{"compound": "BaPtSn3", "space_group": "I4mm", "system": "(112) surface", "method": "r2SCAN meta-GGA", "remark": "on the Pt side of (112), O next to Ba, H to Pt", "energy of H2O's fragments side by side in r2SCAN [eV]": 0.24}